Simulation summary

HfO2 (P42/nmc) was studied in DFT-PBE, where its net moment equals 0.00 μB/atom.
Within DFT-r2SCAN, tetragonal Mn1 Pd2 Ti1 (I4/mmm) is found to have a net moment of 0.00 μB/atom.
tetragonal K1 O6 Ta1 U1 (P4/nmm) was studied in DFT-r2SCAN, where its net moment equals 0.00 μB/atom.
monoclinic Be3 Cs1 I5 Se1 (C2) was studied in r2SCAN+rVV10, where its net moment equals 0.00 μB/atom.